Calculated properties

At the LAK level, barium copper sulfur fluoride (P4/nmm) shows a volume of 19.8 Å³/atom.